| formula | symmetry | case | method | remark | maximum zone-center phonon frequency (no LO-TO splitting) [cm-1] |
|---|---|---|---|---|---|
| SnCSi | Imm2, orthorhombic | - | DFT-r2SCAN | without LO-TO splitting | 614 |
| MgY3N | Pm-3m, cubic | - | WC | without LO-TO splitting | 354 |
| Ni2InF8 | C2/m, monoclinic | - | rVV10 | not the ground state; doubtful; without LO-TO splitting | 568 |
| Y2SnAlC | P4/mmm, tetragonal | - | DFT-HSE06 | without LO-TO splitting | 695 |
| NaLi2VO4 | I-42m, tetragonal | - | DFT-r2SCAN | without LO-TO splitting | 839 |
| Hg3ZnS3Te | Pm, monoclinic | - | DFT-PBEsol | without LO-TO splitting | 303 |
| ScTiS | P4/nmm, tetragonal | - | DFT-PBEsol | without LO-TO splitting | 350 |
| Hf2Ti2O | P4/mmm, tetragonal | - | DFT-HSE06 | without LO-TO splitting | 479 |
| NiAgIn4 | P4/mmm, tetragonal | - | PET-OMat-S (machine-learned potential) | without LO-TO splitting | 172 |
| Ga2AlB2As5 | Cm, monoclinic | - | DFT-r2SCAN | without LO-TO splitting | 602 |
| Ta5W | P4/mmm | - | DFT-r2SCAN | without LO-TO splitting | 177 |
| Zr3In | P63/mmc | - | DFT-PBEsol | without LO-TO splitting | 202 |
| BaGaH5 | F-43m, cubic | - | DFT-r2SCAN | without LO-TO splitting | 1867 |
| TaVB4 | Immm, orthorhombic | - | DFT-PBEsol | without LO-TO splitting | 886 |
| Cd3PBrI2 | Pm | +1.5% uniaxial strain along [010], other dimensions held | DFT-PBEsol | without LO-TO splitting | 342 |
| Ti4In3 | P6/mmm, hexagonal | - | PET-MAD-S 1.6 (machine-learned potential) | without LO-TO splitting | 300 |